Calculated properties

Fe1 Hf9 W4 in P63/mmc, No. 194
functional: DFT-r2SCAN
E_form: -0.05 eV/atom

Ba4 Mn3 O10 in Cmce, No. 64
functional: r²SCAN+U
E_form: -2.61 eV/atom

Cd1 Cs1 In3 in I4mm, No. 107, (001) surface plane, another cut
functional: r²SCAN+rVV10
surface energy σ: 0.55 J m-2

F1 Li2 Ni1 O2 in C2/m, No. 12, temperature: 300, grain: 50
functional: r²SCAN+U
relative weight of four-phonon processes in the scattering of heat-conducting phonons at 300 K (r2SCAN+U Boltzmann transport): 19.0 %
MFP above which phonons contribute half of κ_L at 300 K from the Boltzmann transport equation with r²SCAN+U: 10.2 nm
ratio of polycrystalline (50 nm grains) to single-crystal lattice thermal conductivity at 300 K in r2SCAN+U: 74.1 %

Mn2 Na3 O6 Sb1 in C2/m, No. 12
functional: Boltzmann equation in r²SCAN+U
off-diagonal share of the phonon thermal conductivity at 300 K in an r2SCAN+U BTE calculation: 6.06 %
mean relative phonon linewidth at 300 K (BTE, r2SCAN+U): 2.48 %

F6 Ge1 Ni1 in R-3, No. 148
functional: DFT-r2SCAN
average volume per atom: 11.4 Å³ per atom

Pt8 V1 in I4/mmm, No. 139
functional: DFT-r2SCAN
rigidity modulus: 89 GPa
E: 239 GPa

Mg3 Mo1 O6 in R-3, No. 148
functional: DFT-r2SCAN
rigidity modulus: 72 GPa
E: 185 GPa